DFT results

F solute at the Σ5 (210)[001] STGB in bcc W, number of solute atoms per unit GB area = 1.11 nm⁻² by GGA-PBEsol (remark: the same calculation in r2SCAN missed its lab check) -> segregation energy at the most stable site, relative to the most stable site in bulk W (negative = bound) -3.16 eV